{"formula": "InGaZnO4 (R3m) with Te on 11.1% of the Ga sites (1.4×10²¹ cm⁻³)", "case": "crystal with Ga and Zn in separate layers, periodic array of neutral dopants, at the undoped r2SCAN lattice, site symmetry m, no spin-orbit coupling", "xc": "TASK on r2SCAN geometries", "remark": "not checked against measurements; another form is close in energy, and other methods may prefer it", "mean energy of the minority-spin Te p level in the conduction band (above the valence band edge) [eV]": 2.96, "bottom of the minority-spin Te p level in the conduction band (above the valence band edge) [eV]": 2.91, "top of the minority-spin Te p level in the conduction band (above the valence band edge) [eV]": 2.99, "filling of the minority-spin Te p level in the conduction band [%]": 0.0, "share on Te of the minority-spin Te p level in the conduction band [%]": 54}